Computed values

compound  symmetry  case  functional  formation energy per atom [eV per atom]
rhombohedral ZnHOF  R3m  initial symmetry: Cm (No. 8)  RPA@r²SCAN  -1.81